Relaxed structures from a DFT study of As on O's site at the threading mixed (a+c) dislocation in ZnO (P63mc)

They can include metastable forms and reference structures, such as a clean host or a free molecule. Learned potentials proposed many of the starting structures, and made any amorphous part.

The defect in the dipole's cell (AsO335Zn336, charge -1), relaxed in r2SCAN:
672
Lattice="19.4025 -19.5811 2.2742 19.1206 19.5811 -3.3933 0 0 10.4225" pbc="T T T"
O 20.345 12.187 -2.151
O 17.106 12.105 -2.017
O 23.544 12.123 -1.991
O 15.59 14.999 -1.972
Zn 28.376 7.481 -1.757
O 18.885 14.94 -1.841
O 22.131 14.947 -1.839
Zn 20.277 10.23 -1.721
Zn 13.805 10.291 -1.673
Zn 26.745 10.25 -1.618
O 17.648 17.74 -1.619
O 20.866 17.734 -1.617
Zn 17.049 10.185 -1.456
Zn 15.474 13.069 -1.471
Zn 26.892 4.736 -1.356
Zn 25.163 7.482 -1.433
Zn 23.486 10.234 -1.417
Zn 25.17 13.051 -1.409
Zn 18.686 7.465 -1.335
Zn 21.957 7.507 -1.306
Zn 18.76 13.002 -1.325
Zn 21.915 13.03 -1.321
Zn 23.74 4.68 -1.159
Zn 17.246 15.827 -1.199
Zn 20.519 4.685 -1.113
Zn 20.512 15.83 -1.146
Zn 35.742 0.901 -0.973
Zn 32.539 1.28 -0.954
Zn 28.885 2.089 -1.021
Zn 25.755 1.909 -0.906
Zn 19.266 18.623 -0.898
Zn 19.359 1.912 -0.822
Zn 22.557 1.907 -0.831
Zn 30.662 -0.542 -0.741
O 32.917 4.761 -0.646
Zn 21.328 -0.885 -0.481
Zn 24.527 -0.886 -0.51
Zn 27.701 -0.842 -0.526
O 8.45 1.939 -0.516
O 11.646 1.874 -0.532
Zn 34.603 3.747 -0.422
O 7.212 4.706 -0.284
Zn 26.581 -3.665 -0.163
Zn 13.009 0.553 -0.217
O 31.691 -4.4 -0.135
O 10.538 4.618 -0.126
O 9.011 7.478 -0.081
Zn 29.871 -3.548 0.026
Zn 3.645 0.916 0.03
Zn 6.844 0.93 0.011
Zn 10.021 0.868 0
O 29.903 4.747 0.045
O 10.653 10.325 0.054
Zn 28.381 -6.427 0.158
Zn 17.034 -3.742 0.163
Zn 5.58 3.731 0.25
O 12.273 7.378 0.167
O 28.309 7.515 0.209
Zn 8.824 3.709 0.309
O 13.78 10.312 0.319
O 26.753 10.295 0.347
O 13.934 4.379 0.351
Zn 7.352 6.538 0.441
Zn 31.622 -6.325 0.463
Zn 12.108 3.559 0.514
Zn 31.6 3.953 0.452
O 15.414 7.327 0.475
O 25.177 7.454 0.537
O 16.886 10.205 0.526
O 15.491 13.115 0.515
O 26.878 4.685 0.61
Zn 10.572 6.46 0.606
Zn 29.973 6.608 0.637
O 18.621 7.265 0.644
As 20.255 10.239 0.584
O 23.642 10.26 0.551
O 25.136 13.115 0.561
O 18.65 13.208 0.648
Zn 15.582 -6.571 0.706
O 12.362 -4.721 0.66
O 33.83 -1.727 0.671
O 22.044 7.318 0.664
O 21.99 13.219 0.655
O 10.753 -7.489 0.815
O 17.215 4.466 0.76
O 23.775 4.572 0.814
Zn 12.176 9.272 0.793
Zn 28.394 9.366 0.826
O 20.486 15.941 0.839
O 17.21 15.96 0.787
Zn 33.331 -3.648 0.869
O 20.53 4.603 0.869
Zn 13.783 6.3 0.937
Zn 14.017 -9.353 0.962
O 35.755 1.005 1.01
O 32.569 1.353 1.019
O 28.969 1.956 0.951
Zn 13.796 12.198 0.951
Zn 14.059 -3.9 1.072
O 25.802 1.82 1.077
Zn 26.823 6.576 1.094
Zn 15.279 9.235 1.053
Zn 25.241 9.324 1.118
Zn 17.099 12.077 1.143
O 19.222 18.717 1.081
O 7.593 -7.467 1.183
Zn 12.43 -6.586 1.237
O 9.298 -4.692 1.215
O 30.621 -0.573 1.211
O 16.154 1.675 1.185
O 19.374 1.814 1.164
O 22.584 1.828 1.152
Zn 28.516 3.834 1.178
Zn 16.992 6.378 1.237
Zn 23.531 12.113 1.182
Zn 15.559 14.944 1.232
Zn 20.346 6.549 1.307
Zn 23.662 6.461 1.31
Zn 18.388 9.136 1.318
Zn 22.152 9.189 1.329
Zn 10.834 -9.342 1.414
O 27.722 -0.937 1.446
Zn 35.491 -0.925 1.405
Zn 15.55 3.578 1.358
Zn 20.334 12.39 1.363
Zn 18.833 15.001 1.382
Zn 22.144 15.006 1.395
O 6.199 -4.638 1.461
O 11.319 -1.956 1.521
O 21.343 -0.971 1.502
O 24.553 -0.965 1.47
Zn 18.9 3.722 1.546
Zn 25.397 3.708 1.482
O 34.532 3.877 1.534
O 14.906 -1.419 1.552
O 18.118 -1.033 1.567
Zn 32.504 -0.642 1.582
Zn 22.158 3.731 1.568
Zn 17.617 17.71 1.616
Zn 20.839 17.717 1.62
Zn 9.247 -6.579 1.709
O 4.959 -1.821 1.739
O 8.159 -1.827 1.656
O 12.962 0.573 1.74
Zn 10.946 -3.848 1.774
O 23.356 -3.752 1.793
O 26.621 -3.748 1.828
Zn 27.462 0.992 1.791
Zn 30.694 1.482 1.795
Zn 34.225 1.96 1.821
O 20.137 -3.761 1.876
Zn 17.823 0.899 1.931
Zn 20.995 0.941 1.9
Zn 24.211 0.947 1.861
O 23.351 -14.88 1.967
O 21.905 -6.543 2.049
O 25.145 -6.532 2.017
O 29.954 -3.652 2.031
O 10.041 0.948 1.972
O 3.668 0.968 2.01
O 6.873 0.987 1.989
O 20.135 -14.888 2.051
O 21.898 -12.112 2.129
O 25.139 -12.093 2.092
O 23.563 -9.32 2.113
O 26.815 -9.293 2.148
O 28.413 -6.47 2.145
O 16.97 -3.889 2.124
Zn 7.816 -3.721 2.088
Zn 14.846 0.6 2.112
O 20.343 -9.339 2.229
O 18.698 -6.591 2.247
Zn 4.623 -3.72 2.208
Zn 22.964 -1.851 2.218
Zn 26.168 -1.842 2.211
Zn 29.402 -1.728 2.174
O 5.604 3.783 2.233
Zn 19.841 -18.694 2.348
O 16.982 -14.832 2.266
O 18.695 -12.092 2.31
Zn 19.765 -1.859 2.284
Zn 13.031 -1.459 2.347
Zn 9.816 -0.979 2.348
O 31.398 3.665 2.3
O 8.867 3.779 2.298
Zn 16.581 -1.979 2.383
Zn 6.58 -0.92 2.424
O 7.376 6.579 2.423
O 17.125 -9.331 2.508
O 31.665 -6.323 2.466
Zn 21.771 -4.641 2.541
Zn 24.989 -4.624 2.506
Zn 3.357 -0.936 2.471
O 12.193 3.664 2.519
Zn 21.764 -15.88 2.556
Zn 28.282 -4.544 2.62
Zn 33.064 4.641 2.613
O 10.62 6.499 2.594
O 29.877 6.515 2.605
Zn 18.584 -15.905 2.684
Zn 23.532 -13.057 2.691
O 15.496 -12.081 2.652
Zn 25.192 -10.232 2.745
Zn 23.539 -7.437 2.691
Zn 26.777 -7.399 2.723
O 15.498 -6.551 2.67
Zn 18.635 -4.692 2.725
Zn 11.726 1.733 2.688
Zn 2.069 1.855 2.738
Zn 5.276 1.883 2.706
Zn 8.486 1.872 2.716
Zn 20.326 -13.078 2.795
Zn 21.982 -10.264 2.791
Zn 28.414 -10.228 2.841
Zn 20.355 -7.468 2.815
O 12.24 9.276 2.79
O 28.297 9.307 2.794
O 13.942 -9.309 2.927
Zn 30.025 -7.352 2.915
O 13.857 -3.674 2.931
O 33.392 -3.568 2.876
Zn 7.232 4.676 2.942
O 13.852 6.308 2.941
Zn 18.788 -10.257 2.988
Zn 31.586 -4.405 3.045
O 13.836 12.194 2.956
Zn 17.16 -13.046 3.052
O 12.335 -12.058 3.13
Zn 17.172 -7.47 3.112
O 28.375 3.692 3.146
Zn 10.526 4.578 3.087
O 26.727 6.506 3.063
Zn 8.997 7.474 3.14
O 15.382 9.227 3.052
O 25.136 9.299 3.087
O 17.075 12.115 3.146
O 12.344 -6.508 3.205
Zn 15.51 -4.666 3.219
O 17.063 6.378 3.226
O 23.573 12.139 3.165
O 15.586 15.007 3.238
Zn 15.609 -10.251 3.339
Zn 30.066 4.688 3.294
O 20.342 6.446 3.297
O 23.585 6.437 3.283
O 18.569 9.21 3.316
O 21.992 9.246 3.32
Zn 10.635 10.332 3.274
O 10.778 -9.283 3.379
O 35.437 -0.825 3.381
O 15.621 3.511 3.364
Zn 12.228 7.373 3.378
O 20.345 12.21 3.353
O 18.871 14.972 3.366
O 22.141 14.984 3.371
Zn 14.008 -13.005 3.499
O 32.424 -0.596 3.544
O 18.899 3.642 3.538
O 25.313 3.629 3.455
Zn 13.832 4.394 3.537
Zn 28.382 7.474 3.46
Zn 13.784 10.289 3.547
Zn 14.011 -7.469 3.575
O 22.13 3.649 3.553
Zn 26.767 10.246 3.605
O 20.861 17.742 3.6
O 17.639 17.753 3.598
O 9.178 -6.504 3.677
O 10.81 -3.711 3.737
Zn 15.397 7.345 3.693
Zn 20.276 10.224 3.653
Zn 15.453 13.078 3.722
Zn 12.439 -10.224 3.79
O 24.145 0.856 3.844
O 27.369 0.89 3.78
O 30.607 1.332 3.763
O 34.212 2.1 3.795
Zn 25.172 7.476 3.786
Zn 16.955 10.233 3.76
Zn 23.578 10.284 3.793
Zn 25.189 13.059 3.786
Zn 12.516 -4.679 3.906
Zn 33.818 -1.863 3.879
O 17.78 0.822 3.908
O 20.949 0.859 3.88
Zn 26.898 4.73 3.858
Zn 18.681 7.337 3.868
Zn 21.965 7.384 3.894
Zn 18.659 13.058 3.871
Zn 22.012 13.082 3.892
Zn 17.194 4.57 3.985
Zn 17.229 15.848 4.023
Zn 10.847 -7.452 4.058
O 7.741 -3.634 4.059
O 14.771 0.552 4.069
Zn 20.516 4.656 4.091
Zn 23.754 4.651 4.069
Zn 20.508 15.838 4.07
O 4.612 -3.605 4.184
O 22.918 -1.924 4.197
O 26.127 -1.921 4.19
O 29.315 -1.881 4.165
Zn 35.734 0.92 4.241
Zn 28.885 2.088 4.193
O 19.854 -18.629 4.329
O 19.716 -1.936 4.262
O 12.952 -1.329 4.308
O 9.734 -0.883 4.334
Zn 32.536 1.283 4.258
Zn 25.758 1.897 4.31
Zn 19.261 18.631 4.317
Zn 7.633 -7.46 4.428
O 16.586 -2.107 4.359
O 6.526 -0.828 4.404
Zn 16.145 1.835 4.397
Zn 19.355 1.898 4.39
Zn 22.557 1.894 4.377
O 21.773 -15.828 4.535
Zn 9.328 -4.724 4.463
O 21.711 -4.688 4.515
O 24.959 -4.666 4.49
O 3.31 -0.85 4.452
Zn 30.662 -0.543 4.471
O 28.287 -4.594 4.619
O 32.909 4.77 4.566
O 18.57 -15.832 4.658
O 23.534 -13.019 4.668
O 25.197 -10.214 4.725
O 23.514 -7.447 4.667
O 26.787 -7.408 4.71
O 18.541 -4.755 4.692
Zn 6.192 -4.661 4.697
Zn 21.326 -0.891 4.731
Zn 24.527 -0.892 4.701
Zn 27.702 -0.847 4.687
O 2.02 1.924 4.716
O 5.237 1.948 4.685
O 8.456 1.945 4.695
O 11.653 1.879 4.681
O 20.305 -13.036 4.768
O 21.957 -10.246 4.764
O 28.452 -10.211 4.83
O 20.294 -7.483 4.783
Zn 11.242 -2.083 4.766
Zn 14.882 -1.323 4.792
Zn 18.105 -0.915 4.79
Zn 34.596 3.758 4.792
O 30.073 -7.356 4.917
Zn 8.125 -1.88 4.886
O 7.216 4.709 4.928
O 17.107 -13.001 5.017
O 18.734 -10.247 4.956
Zn 23.336 -3.682 5.021
Zn 26.58 -3.667 5.049
Zn 4.942 -1.839 4.978
Zn 13.008 0.55 4.996
Zn 18.277 -17.736 5.1
O 17.08 -7.508 5.079
O 31.688 -4.401 5.077
Zn 20.141 -3.676 5.11
O 10.546 4.623 5.087
O 9.021 7.479 5.132
Zn 23.392 -14.913 5.201
Zn 25.132 -6.479 5.248
O 15.355 -4.775 5.175
Zn 29.87 -3.549 5.239
Zn 3.646 0.93 5.242
Zn 6.85 0.94 5.223
Zn 10.027 0.872 5.211
Zn 20.199 -14.929 5.29
Zn 25.151 -12.095 5.324
O 15.523 -10.271 5.305
Zn 23.577 -9.293 5.35
Zn 21.915 -6.488 5.286
O 29.89 4.757 5.257
O 10.678 10.324 5.27
Zn 21.937 -12.116 5.368
Zn 26.807 -9.271 5.377
Zn 28.378 -6.428 5.369
Zn 17.034 -3.747 5.376
O 12.294 7.384 5.381
O 28.284 7.521 5.425
Zn 17.078 -14.894 5.513
O 13.906 -13.051 5.463
Zn 20.383 -9.315 5.473
O 13.907 -7.519 5.54
Zn 18.737 -6.535 5.492
Zn 5.583 3.737 5.461
Zn 8.831 3.715 5.521
O 13.841 10.308 5.541
Zn 18.765 -12.11 5.555
O 13.947 4.397 5.566
O 26.69 10.288 5.571
Zn 31.612 -6.324 5.673
Zn 12.121 3.568 5.728
Zn 31.59 3.97 5.664
Zn 7.359 6.542 5.653
O 15.46 7.354 5.691
O 20.277 10.24 5.707
O 16.995 10.258 5.736
O 15.491 13.121 5.715
O 12.34 -10.274 5.755
Zn 17.191 -9.342 5.754
O 26.864 4.701 5.823
Zn 10.588 6.467 5.817
O 18.716 7.338 5.843
O 25.131 7.478 5.753
O 23.54 10.309 5.757
O 18.67 13.092 5.843
O 25.135 13.117 5.763
Zn 15.584 -12.132 5.898
Zn 15.586 -6.582 5.919
O 12.352 -4.733 5.868
O 33.826 -1.724 5.881
Zn 29.953 6.618 5.851
O 21.954 7.383 5.861
O 21.98 13.115 5.857
O 10.756 -7.497 6.025
O 17.237 4.526 5.984
O 23.755 4.627 6.041
Zn 12.217 9.279 6.006
Zn 28.352 9.374 6.039
O 17.252 15.902 6.009
Zn 33.324 -3.644 6.078
O 20.533 4.605 6.078
Zn 13.819 6.323 6.147
O 20.487 15.893 6.051
Zn 14.019 -9.358 6.175
O 35.75 1.012 6.224
O 32.567 1.353 6.232
O 28.964 1.966 6.165
Zn 13.798 12.2 6.163
Zn 14.054 -3.932 6.276
O 25.797 1.839 6.292
Zn 26.782 6.594 6.303
Zn 15.383 9.262 6.281
Zn 18.636 9.278 6.257
Zn 21.925 9.31 6.279
Zn 25.137 9.348 6.343
Zn 20.332 12.124 6.303
O 19.231 18.696 6.294
Zn 12.43 -12.118 6.378
O 7.607 -7.475 6.397
Zn 12.43 -6.596 6.449
O 9.301 -4.692 6.427
O 30.616 -0.568 6.423
O 16.161 1.702 6.397
O 19.375 1.818 6.375
O 22.587 1.835 6.361
Zn 28.502 3.843 6.391
Zn 17.06 12.107 6.418
Zn 15.561 14.948 6.448
Zn 17.071 6.461 6.462
Zn 23.586 6.531 6.531
Zn 23.567 12.134 6.462
Zn 10.84 -9.348 6.63
Zn 35.48 -0.914 6.62
Zn 15.575 3.613 6.571
Zn 20.348 6.518 6.587
Zn 18.865 14.891 6.601
Zn 22.116 14.915 6.612
O 6.201 -4.628 6.671
O 11.325 -1.957 6.735
O 21.346 -0.966 6.714
O 24.554 -0.961 6.681
O 27.719 -0.931 6.658
Zn 25.377 3.731 6.691
O 34.528 3.882 6.748
O 14.917 -1.394 6.771
O 18.121 -1.028 6.779
Zn 32.499 -0.639 6.793
Zn 18.901 3.723 6.758
Zn 22.161 3.733 6.783
Zn 17.633 17.669 6.821
Zn 20.843 17.679 6.825
Zn 9.258 -6.58 6.919
O 8.162 -1.823 6.866
Zn 10.949 -3.849 6.989
O 23.357 -3.75 7.005
O 26.623 -3.747 7.04
O 4.962 -1.81 6.957
O 12.963 0.577 6.951
Zn 27.457 0.999 7.002
Zn 30.692 1.49 7.005
Zn 34.22 1.966 7.033
O 18.219 -17.653 7.076
O 20.138 -3.759 7.088
Zn 17.823 0.903 7.143
Zn 20.998 0.946 7.112
Zn 24.212 0.951 7.074
O 23.352 -14.876 7.178
O 25.146 -6.532 7.228
O 29.956 -3.65 7.244
O 10.042 0.948 7.183
O 3.666 0.973 7.222
O 6.874 0.991 7.202
O 20.133 -14.883 7.262
O 21.898 -12.11 7.341
O 25.143 -12.092 7.304
O 23.566 -9.32 7.325
O 21.906 -6.542 7.261
O 16.97 -3.885 7.337
Zn 7.822 -3.717 7.297
Zn 14.849 0.62 7.319
O 20.343 -9.337 7.441
O 26.824 -9.294 7.361
O 28.417 -6.471 7.357
Zn 4.638 -3.704 7.436
Zn 22.966 -1.848 7.43
Zn 26.168 -1.84 7.423
Zn 29.399 -1.726 7.386
O 5.604 3.785 7.445
O 16.976 -14.825 7.477
O 18.693 -12.089 7.522
O 18.697 -6.59 7.459
Zn 19.768 -1.856 7.496
O 31.395 3.669 7.509
O 8.869 3.781 7.51
Zn 19.837 -18.676 7.561
Zn 16.585 -1.975 7.594
Zn 13.042 -1.462 7.556
Zn 9.821 -0.978 7.558
Zn 6.587 -0.915 7.639
O 7.377 6.581 7.635
O 17.121 -9.328 7.721
O 31.669 -6.324 7.678
Zn 24.99 -4.623 7.718
Zn 3.355 -0.929 7.684
O 12.197 3.666 7.732
Zn 21.764 -15.872 7.768
Zn 21.772 -4.64 7.752
Zn 28.284 -4.544 7.832
Zn 33.06 4.646 7.825
O 10.623 6.502 7.805
O 29.874 6.521 7.818
Zn 18.58 -15.895 7.896
Zn 23.534 -13.053 7.902
O 15.49 -12.077 7.863
Zn 23.54 -7.437 7.902
Zn 26.779 -7.399 7.935
O 15.495 -6.546 7.883
Zn 18.636 -4.69 7.936
Zn 11.726 1.734 7.898
Zn 5.276 1.886 7.918
Zn 8.488 1.874 7.928
Zn 20.325 -13.073 8.007
Zn 21.983 -10.262 8.002
Zn 25.198 -10.23 7.956
Zn 20.354 -7.467 8.026
Zn 2.067 1.859 7.951
O 12.251 9.281 8
O 28.288 9.315 8.004
Zn 28.43 -10.225 8.052
O 13.93 -9.308 8.14
Zn 30.028 -7.352 8.129
O 13.853 -3.669 8.129
O 33.398 -3.568 8.086
O 13.859 6.314 8.15
Zn 18.785 -10.253 8.199
Zn 7.232 4.678 8.152
O 18.605 9.235 8.228
O 21.962 9.265 8.246
O 13.851 12.2 8.165
Zn 17.156 -13.04 8.264
O 12.322 -12.054 8.343
Zn 17.17 -7.466 8.325
Zn 31.59 -4.405 8.258
Zn 10.528 4.58 8.297
O 26.719 6.513 8.272
Zn 8.999 7.475 8.349
O 15.41 9.239 8.27
O 25.107 9.311 8.307
O 12.341 -6.506 8.418
Zn 15.509 -4.659 8.432
O 28.372 3.697 8.358
O 17.094 6.42 8.445
Zn 30.062 4.693 8.504
O 23.551 6.475 8.5
Zn 10.641 10.332 8.482
Zn 15.602 -10.246 8.551
O 10.751 -9.283 8.596
O 35.454 -0.851 8.595
O 15.636 3.533 8.574
O 20.342 6.494 8.564
Zn 12.233 7.377 8.586
Zn 13.999 -12.996 8.711
O 25.302 3.643 8.663
O 18.911 3.657 8.747
Zn 13.838 4.397 8.743
Zn 14.009 -7.467 8.787
O 32.426 -0.598 8.755
O 22.124 3.659 8.764
O 9.173 -6.506 8.887
Zn 15.405 7.351 8.896
Zn 12.421 -10.219 9.001
O 10.81 -3.713 8.951
O 27.366 0.896 8.989
O 30.61 1.334 8.973
O 34.221 2.087 9.007
Zn 12.52 -4.676 9.121
Zn 33.819 -1.865 9.093
O 17.783 0.832 9.119
O 20.95 0.866 9.091
O 24.143 0.863 9.055
Zn 17.213 4.602 9.184
Zn 10.845 -7.451 9.273
O 7.736 -3.635 9.269
O 14.771 0.569 9.278
O 4.58 -3.645 9.41
O 22.918 -1.92 9.408
O 26.126 -1.918 9.402
O 29.314 -1.878 9.376
O 19.851 -18.623 9.541
O 19.717 -1.931 9.473
O 12.955 -1.326 9.518
O 9.731 -0.887 9.544
Zn 7.631 -7.46 9.639
O 16.589 -2.099 9.57
O 6.515 -0.841 9.618
Zn 16.15 1.85 9.606
O 21.771 -15.824 9.746
Zn 9.325 -4.725 9.674
O 21.711 -4.686 9.726
O 24.96 -4.664 9.701
O 3.305 -0.865 9.663
O 28.288 -4.593 9.83
O 18.568 -15.828 9.87
O 23.534 -13.017 9.879
O 25.198 -10.213 9.936
O 23.514 -7.446 9.879
O 26.789 -7.407 9.921
O 18.54 -4.752 9.903
Zn 6.191 -4.662 9.913
O 2.021 1.915 9.928
O 5.232 1.941 9.897
O 20.304 -13.034 9.98
O 21.956 -10.245 9.975
O 28.455 -10.209 10.04
O 20.293 -7.48 9.994
Zn 11.244 -2.081 9.974
Zn 14.887 -1.309 9.995
Zn 18.108 -0.907 10.001
O 30.078 -7.353 10.13
Zn 8.122 -1.883 10.098
O 17.106 -12.997 10.228
O 18.732 -10.243 10.167
Zn 23.337 -3.679 10.232
Zn 4.931 -1.865 10.184
Zn 18.274 -17.73 10.313
O 17.076 -7.502 10.291
Zn 20.141 -3.672 10.32
Zn 23.391 -14.911 10.412
O 15.348 -4.762 10.386
Zn 20.198 -14.926 10.502
Zn 25.152 -12.093 10.534
O 15.521 -10.267 10.515
Zn 21.915 -6.486 10.497
Zn 25.133 -6.478 10.459
Zn 21.937 -12.115 10.579
Zn 23.578 -9.292 10.56
Zn 26.809 -9.271 10.587
Zn 17.076 -14.889 10.725
O 13.903 -13.046 10.674
Zn 20.383 -9.313 10.683
Zn 18.737 -6.532 10.704
Zn 18.764 -12.107 10.766
O 13.904 -7.514 10.751
O 12.337 -10.268 10.965
Zn 17.19 -9.337 10.965
Zn 15.583 -12.128 11.109
Zn 12.427 -12.112 11.588
O 18.225 -17.665 12.288
